{"compound": "GaLaSrO4", "space_group": "I4mm, tetragonal", "method": "r²SCAN", "net spin moment [μB/atom]": 0.00}
{"compound": "Cu4TiTe2S2", "space_group": "Fmm2", "method": "HSE06", "net spin moment [μB/atom]": 0.00}
{"compound": "Ti4GeN3", "space_group": "R-3m, rhombohedral", "method": "PBEsol", "net spin moment [μB/atom]": 0.00}
{"compound": "Sc4La4AsSe10Br", "space_group": "P1, triclinic", "method": "r²SCAN", "net spin moment [μB/atom]": 0.00}
{"compound": "Ga3Cs3Te2S4", "space_group": "C2/c, monoclinic", "method": "r²SCAN", "net spin moment [μB/atom]": 0.00}
{"compound": "Al2Si2O7", "space_group": "P-31m, trigonal", "method": "r²SCAN", "net spin moment [μB/atom]": 0.00}
{"compound": "Pt8Pd4Th", "space_group": "I4/mmm, tetragonal", "method": "r²SCAN", "net spin moment [μB/atom]": 0.00}
{"compound": "Cu3AsTe4", "space_group": "I-42m, tetragonal", "method": "r²SCAN", "net spin moment [μB/atom]": 0.00}
{"compound": "Al16P8I13Br11", "space_group": "P1, triclinic", "method": "PBE0", "net spin moment [μB/atom]": 0.00}
{"compound": "Y4SiTe3", "space_group": "Cmmm, orthorhombic", "method": "r²SCAN", "net spin moment [μB/atom]": 0.00}
{"compound": "Ga13Cs6Ge13As8", "space_group": "F-43m, cubic", "method": "r²SCAN", "net spin moment [μB/atom]": 0.00}
{"compound": "Zr4NaN6", "space_group": "Cmcm, orthorhombic", "method": "r²SCAN", "net spin moment [μB/atom]": 0.00}
{"compound": "Ti8ScN9", "space_group": "I4/mmm, tetragonal", "method": "r²SCAN", "net spin moment [μB/atom]": 0.00}
{"compound": "Pd3AuS4", "space_group": "Pmmm", "method": "r²SCAN", "net spin moment [μB/atom]": 0.00}
{"compound": "Tl2GaCl9", "space_group": "C2221", "method": "r2SCAN+rVV10", "net spin moment [μB/atom]": 0.00}
{"compound": "BiTc3Zr4Sr", "space_group": "P4/nmm, tetragonal", "method": "r²SCAN", "net spin moment [μB/atom]": 0.00}
{"compound": "IrCr", "space_group": "P-6m2, hexagonal", "method": "revTPSS", "remark": "the magnetic order is undecided", "net spin moment [μB/atom]": 0.00}
{"compound": "Zr2Be2I", "space_group": "P63/mmc", "method": "r²SCAN", "net spin moment [μB/atom]": 0.00}
{"compound": "GaSc3O6", "space_group": "R-3, rhombohedral", "method": "r²SCAN", "net spin moment [μB/atom]": 0.00}
{"compound": "ZnPd2Ti", "space_group": "Fm-3m, cubic", "method": "r²SCAN", "net spin moment [μB/atom]": 0.00}
{"compound": "TaKN2", "space_group": "Pna2_1, orthorhombic", "method": "r²SCAN", "net spin moment [μB/atom]": 0.00}
{"compound": "HfCu2AgLiTe2S2", "space_group": "Cmm2, orthorhombic", "method": "r²SCAN", "net spin moment [μB/atom]": 0.00}
{"compound": "ordered Mg0.5Zn0.5O", "space_group": "Imma, orthorhombic", "method": "HSE06", "net spin moment [μB/atom]": 0.00}
{"compound": "A15 SnMo3", "method": "r²SCAN", "net spin moment [μB/atom]": 0.00}